First-principles data

Q: What does r2SCAN give for Ge7Ni12Pt2 (space group P-6, hexagonal)?
A: The resistivity times mean free path along worst axis is 19.3 ×10⁻¹⁶ Ω m².

Q: What does r2SCAN+rVV10 give for Bi2K3PrSe6 (space group C2/m, monoclinic)?
A: The electron mass (along a) is 0.42 m_e, the electron mass (along b) is 0.43 m_e and the electron mass (normal to the ab plane) is 5.5 m_e.

Task: estimate the r2SCAN result for VMoZn4 (space group F-43m).
Answer: nearest neighbours (Zn–Zn) 2.45 Å, nearest neighbours (Mo–Zn) 2.87 Å and nearest neighbours (V–Zn) 2.87 Å

Q: What does r2SCAN give for B3Ca4KO9 (space group Ama2, orthorhombic)?
A: The field gradient Vzz (K) is -1.86 ×10²¹ V/m², the field gradient's asymmetry (K) is 0.06, the quadrupole coupling size (K) is 2.72 MHz and the highest NQR line (K) is 1.36 MHz.

Q: What does r2SCAN give for AlNbV2 (space group Fm-3m, cubic)?
A: The mean Bader charge (Nb) is -0.14 e, the mean Bader charge (V) is 0.17 e and the mean Bader charge (Al) is -0.20 e.

Q: What does r2SCAN give for Ni2IrPd (space group P4/mmm)?
A: The resistivity times mean free path along worst axis is 40.4 ×10⁻¹⁶ Ω m².

Task: estimate the r2SCAN result for CrIn2MgRh4 (space group P4/mmm, tetragonal).
Answer: log moment slope with log volume 0.86 and hydrostatic bulk modulus 166 GPa

Q: What does r2SCAN give for Ca2F8SrZn (space group P2/m, monoclinic)?
A: The electrons per atom (filled shells, Zn 3d) is 10, the band centre from the valence band top (filled shells, Zn 3d) is -2.78 eV, the electrons per atom (filled shells, F 2p) is 5.8 and the band centre from the valence band top (filled shells, F 2p) is -1.65 eV.

Q: What does r2SCAN give for the 119Sn Mössbauer spectrum of CuSScSe2Sn (space group Cmcm, orthorhombic)?
A: The isomer shift against CaSnO3 or SnO2 (Sn) is 3.97 mm/s, the quadrupole splitting (Sn) is 0.26 mm/s, the field gradient Vzz (Sn) is -2.98 ×10²¹ V/m² and the field gradient's asymmetry (Sn) is 0.52.

Q: What does r2SCAN give for ScPt5 (space group Cmmm)?
A: The interband ε2 (0.5 eV) is 102, the interband ε2 (0.75 eV) is 60, the interband ε2 (1 eV) is 50, the interband ε2 (1.25 eV) is 35, the interband ε2 (1.5 eV) is 27 and the interband ε2 (2 eV) is 25.

Task: estimate the r2SCAN+rVV10 result for C14H14N4O4 (space group P-1, triclinic).
Answer: mean Bader charge (C) 0.45 e, mean Bader charge (H) 0.17 e, mean Bader charge (O) -1.25 e and mean Bader charge (N) -0.90 e

Task: estimate the r2SCAN result for BNaO4Zn2 (space group I-42m, tetragonal).
Answer: field gradient Vzz (O) -7.07 ×10²¹ V/m², field gradient's asymmetry (O) 0.53, quadrupole coupling size (O) 4.38 MHz and highest NQR line (O) 1.25 MHz

Q: What does HSE06 give for 2H-S2V?
A: The theoretical least direct gap is 0.88 eV.

Task: estimate the r2SCAN+rVV10 result for ordered Sb2Se0.75S2.25 (space group P-1, triclinic).
Answer: hole mass (at 10° from b) 0.94 m_e, hole mass (along a) 1.3 m_e and hole mass (at 10° from the normal to the ab plane) 3.0 m_e

Task: estimate the r2SCAN+rVV10 result for HgLaO8Tc2 (space group P-3m1, trigonal).
Answer: site moments (Tc) 0.20 μB

Q: What does r2SCAN give for MgNbPt6 (space group P4/mmm, tetragonal)?
A: The states at Fermi level with spin-orbit coupling is 0.51 per eV per atom and the cohesive energy with spin-orbit coupling is 5.58 eV/atom.